r²SCAN predicts that In31RuO32 in I4mm (remark: the magnetic order is undecided) has a maximum on-site magnetic moment of 0.75 μB, a magnetization of 0.01 T and an energy of the lowest non-ferromagnetic order relative to the ferromagnetic state of 0.0 meV per magnetic atom.